Simulation summary

When Tl2HfI2Br4 (C2/m, monoclinic) is calculated with HSE06, the calculated band gap E_g is 3.51 eV.
When SrFeSi (P4/nmm, tetragonal) is calculated with r2SCAN+rVV10, the calculated band gap E_g is 0.00 eV.